Computed values

[a mean-field microkinetic model on optB88-vdW//rev-vdW-DF2 (worse than guessing on published processes)] thermal Rh ALD on Rh(111) (Rh(hfac)(CO)2/purge/CH3CH(CH3)OH/purge), doses: 10 Pa for 2 s then 100 Pa for 10 s, with 5 s purges, hfac: hexafluoroacetylacetonate (remark: this model missed its lab check; the model has no sink for the precursor's carbon, so any that stays limits growth; no growth of Rh, with solid RhF3 favoured; that may be false, as this functional puts deposition too far uphill; not yet steady): net Rh growth per cycle (200 °C) = 0.00 atoms/nm²
[a mean-field microkinetic model on r2SCAN+rVV10//rev-vdW-DF2 (worse than guessing on published processes)] thermal ALD of RhSi on Si-terminated MnP-type RhSi(011) (axes b < a < c) from RhF6, then SiH2Cl2, doses: 10 Pa for 2 s then 100 Pa for 10 s, with 5 s purges (remark: this model missed its lab check; some by-products' volatility is assumed; saturation is unsure, as dense layers rebuild the surface; no growth of RhSi; that may be false, as this functional puts deposition too far uphill; not yet steady): net Rh growth per cycle (400 °C) = 0.011 atoms/nm², net Si growth per cycle (400 °C) = 0.00 atoms/nm²